Simulation summary

FeCoRh (space group I4mm, #107) | DFT-r2SCAN | plasma frequency 5.88 eV | RMS Fermi velocity 5.73 ×10⁵ m/s | resistivity–mean free path product (ρλ) 9.91 ×10⁻¹⁶ Ω m² | ħω_p,min 5.86 eV | maximum plasma frequency 5.92 eV | product of bulk resistivity and mean free path (ρ$_{0λ}$) along the optimal axis 9.09 ×10⁻¹⁶ Ω m²
Mg$_{4}$Ag$_{3}$Ga$_{2}$ (space group C2/m, #12) | DFT-r2SCAN | plasma frequency 6.21 eV | RMS Fermi velocity 10.3 ×10⁵ m/s | resistivity–mean free path product (ρλ) 13.8 ×10⁻¹⁶ Ω m² | ħω_p,min 5.51 eV | maximum plasma frequency 6.60 eV | product of bulk resistivity and mean free path (ρ$_{0λ}$) along the optimal axis 12.3 ×10⁻¹⁶ Ω m²
ZrRhGa$_{4}$ (space group Cmcm, #63) | DFT-r2SCAN | plasma frequency 3.98 eV | RMS Fermi velocity 5.45 ×10⁵ m/s | resistivity–mean free path product (ρλ) 18.2 ×10⁻¹⁶ Ω m² | ħω_p,min 2.76 eV | maximum plasma frequency 4.63 eV | product of bulk resistivity and mean free path (ρ$_{0λ}$) along the optimal axis 14.3 ×10⁻¹⁶ Ω m²
Sc$_{3}$Pt$_{2}$Zn$_{9}$ (space group Immm, #71) | DFT-r2SCAN | plasma frequency 3.69 eV | RMS Fermi velocity 4.43 ×10⁵ m/s | resistivity–mean free path product (ρλ) 17.4 ×10⁻¹⁶ Ω m² | ħω_p,min 2.78 eV | maximum plasma frequency 4.76 eV | product of bulk resistivity and mean free path (ρ$_{0λ}$) along the optimal axis 11.1 ×10⁻¹⁶ Ω m²
Sr$_{2}$Pt$_{2}$Al (space group Fdd2, #43) | DFT-r2SCAN | plasma frequency 2.59 eV | RMS Fermi velocity 3.52 ×10⁵ m/s | resistivity–mean free path product (ρλ) 29.1 ×10⁻¹⁶ Ω m² | ħω_p,min 2.01 eV | maximum plasma frequency 3.19 eV | product of bulk resistivity and mean free path (ρ$_{0λ}$) along the optimal axis 20.1 ×10⁻¹⁶ Ω m²
IrPtZnGa (space group F$\bar{4}$3m, #216) | DFT-r2SCAN | plasma frequency 5.84 eV | RMS Fermi velocity 6.23 ×10⁵ m/s | resistivity–mean free path product (ρλ) 12.4 ×10⁻¹⁶ Ω m²
Y$_{2}$Pt$_{6}$B (space group P$\bar{3}$m1, #164) | DFT-r2SCAN | plasma frequency 3.47 eV | RMS Fermi velocity 6.82 ×10⁵ m/s | resistivity–mean free path product (ρλ) 29.4 ×10⁻¹⁶ Ω m² | ħω_p,min 2.53 eV | maximum plasma frequency 4.83 eV | product of bulk resistivity and mean free path (ρ$_{0λ}$) along the optimal axis 15.6 ×10⁻¹⁶ Ω m²
Ti$_{2}$Pd$_{2}$Cu$_{3}$ (space group C2/m, #12) | DFT-r2SCAN | plasma frequency 3.26 eV | RMS Fermi velocity 3.30 ×10⁵ m/s | resistivity–mean free path product (ρλ) 16.4 ×10⁻¹⁶ Ω m² | ħω_p,min 1.96 eV | maximum plasma frequency 4.08 eV | product of bulk resistivity and mean free path (ρ$_{0λ}$) along the optimal axis 10.2 ×10⁻¹⁶ Ω m²
CuAg$_{2}$In$_{4}$ (space group C2/m, #12) | DFT-r2SCAN | plasma frequency 7.23 eV | RMS Fermi velocity 10.9 ×10⁵ m/s | resistivity–mean free path product (ρλ) 10.9 ×10⁻¹⁶ Ω m² | ħω_p,min 6.35 eV | maximum plasma frequency 7.64 eV | product of bulk resistivity and mean free path (ρ$_{0λ}$) along the optimal axis 10.1 ×10⁻¹⁶ Ω m²
HfNiAl (space group P$\bar{6}$2m, #189) | DFT-r2SCAN | plasma frequency 3.04 eV | RMS Fermi velocity 4.29 ×10⁵ m/s | resistivity–mean free path product (ρλ) 24.1 ×10⁻¹⁶ Ω m² | ħω_p,min 0.99 eV | maximum plasma frequency 5.08 eV | product of bulk resistivity and mean free path (ρ$_{0λ}$) along the optimal axis 8.94 ×10⁻¹⁶ Ω m²
Mo$_{2}$NiP$_{3}$ (space group C2/m, #12) | DFT-r2SCAN | plasma frequency 2.50 eV | RMS Fermi velocity 2.73 ×10⁵ m/s | resistivity–mean free path product (ρλ) 23.1 ×10⁻¹⁶ Ω m² | ħω_p,min 2.24 eV | maximum plasma frequency 2.76 eV | product of bulk resistivity and mean free path (ρ$_{0λ}$) along the optimal axis 19.3 ×10⁻¹⁶ Ω m²
TiMo7 (space group P4/mmm) | DFT-r2SCAN | plasma frequency 6.67 eV | RMS Fermi velocity 7.36 ×10⁵ m/s | resistivity–mean free path product (ρλ) 8.82 ×10⁻¹⁶ Ω m² | ħω_p,min 6.64 eV | maximum plasma frequency 6.69 eV | product of bulk resistivity and mean free path (ρ$_{0λ}$) along the optimal axis 8.71 ×10⁻¹⁶ Ω m²
Ag$_{3}$NiBr$_{2}$F$_{6}$ (space group C2/m, #12) | r2SCAN+U | plasma frequency 0.53 eV | RMS Fermi velocity 1.03 ×10⁵ m/s | resistivity–mean free path product (ρλ) 211 ×10⁻¹⁶ Ω m² | ħω_p,min 0.42 eV | maximum plasma frequency 0.69 eV | product of bulk resistivity and mean free path (ρ$_{0λ}$) along the optimal axis 159 ×10⁻¹⁶ Ω m²
BaAg$_{2}$CrSe$_{4}$ (space group I222, #23) | r2SCAN+rVV10 | plasma frequency 0.67 eV | RMS Fermi velocity 1.68 ×10⁵ m/s | resistivity–mean free path product (ρλ) 251 ×10⁻¹⁶ Ω m² | ħω_p,min 0.63 eV | maximum plasma frequency 0.70 eV | product of bulk resistivity and mean free path (ρ$_{0λ}$) along the optimal axis 221 ×10⁻¹⁶ Ω m²
Mg3Ni4Sn2 (space group P-3m1) | DFT-r2SCAN | plasma frequency 4.86 eV | RMS Fermi velocity 5.68 ×10⁵ m/s | resistivity–mean free path product (ρλ) 12.5 ×10⁻¹⁶ Ω m² | ħω_p,min 3.46 eV | maximum plasma frequency 5.43 eV | product of bulk resistivity and mean free path (ρ$_{0λ}$) along the optimal axis 10.4 ×10⁻¹⁶ Ω m²
V$_{12}$Rh$_{3}$Ga (space group Pmmm, #47) | DFT-r2SCAN | plasma frequency 2.45 eV | RMS Fermi velocity 2.15 ×10⁵ m/s | resistivity–mean free path product (ρλ) 19.4 ×10⁻¹⁶ Ω m² | ħω_p,min 1.91 eV | maximum plasma frequency 2.82 eV | product of bulk resistivity and mean free path (ρ$_{0λ}$) along the optimal axis 15.6 ×10⁻¹⁶ Ω m²